Computed values

| Formula | Space group | Case | Functional | Remark | Result |
|---|---|---|---|---|---|
| α-cristobalite SiO<sub>2</sub>(101) surface with 4.9 single silanol groups per nm² | - | band of the C-O stretch of O bonded to C and Hf (mixed with the rock of CH3 bonded to C; the higher in wavenumber of 2 such; one mode per cell) at the reacting site after the step O-HfCl3* + iPrOH → O-HfCl2(OiPr)* + HCl (earlier: HfCl4 binds at O-H and loses Cl as HCl), cell covering 1.6 square nanometres | r2SCAN+rVV10 | such values missed their lab check in r2SCAN+rVV10; the product may have lower forms | harmonic vibrational frequency 1158 1/cm |
| hydroxylated monoclinic HfO2(-111), with 2.3 terminal OH and 2.3 bridging OH per nm² | - | band of the bend of OH bonded to Al and Hf (the higher in wavenumber of 2 such; one mode per cell) at the reacting site after the step O-H* + AlMe3 → O-AlMe2* + CH4, 1.3 nm² cell | DFT (PBEsol) | such values missed their lab check in r2SCAN+rVV10; the product may have lower forms | harmonic vibrational frequency 925 1/cm |
| NH<sub>2</sub>/NH-terminated β-Si<sub>3</sub>N<sub>4</sub>(0001) (6.0 NH<sub>2</sub> nm⁻², 6.0 NH nm⁻²) | - | band of the symmetric N-H stretch of weakly hydrogen-bonded NH2 bonded to Si (3 modes per cell) at the reacting site before the step N-H* + Ru(EtCp)(dmpd) → N-Ru(EtCp)* + Hdmpd (dmpd = 2,4-dimethylpentadienyl), cell covering 1.5 square nanometres | DFT (PBEsol) | such values missed their lab check in r2SCAN+rVV10 | intensity-weighted band centre (harmonic) 3366 1/cm |
| (110)-oriented silicon with hydrogen surface termination outside the reaction site | - | band of the bend of SiH bonded to three Si (the higher in wavenumber of 2 such; 2 modes per cell) at the reacting site after the step Ge2H6(g) → GeH3* + GeH3* (at two bonded surface atoms (bare Si and bare Ge)), cell covering 1.3 square nanometres | DFT (PBEsol) | the product may have lower forms | intensity-weighted band centre (harmonic) 608 1/cm |
| InGaZnO4 | P2/m | Al on Ga's site next to interstitial O, Ga and Zn ordered in rows, charge -2, C1 symmetry, local vibrational mode: the highest of 3 found about its light atoms | RPBE at r2SCAN's lattice | its lab check passed, but had no case like this; the structure may be metastable in r2SCAN | harmonic frequency 811 1/cm |